Simulation summary

DFT-r2SCAN gives an O atom (neighbours Ga at 1.84 Å (which has 4 O), Zn at 1.93 Å (4 O), Zn at 2.05 Å (4 O); 2.95 Å from the defect) at an O vacancy (charge 0; the missing O was bonded to 1 Ga and 3 Zn; nearest metals Zn at 1.7 Å, Zn at 1.8 Å, Ga at 1.8 Å, Zn at 2.6 Å and In at 3.4 Å) in non-crystalline InGaZnO4 (remark: such values missed their lab check; a learned potential made the glass) a quadrupole coupling C_Q of ¹⁷O of -3.26 MHz and a field-gradient asymmetry η of 0.74.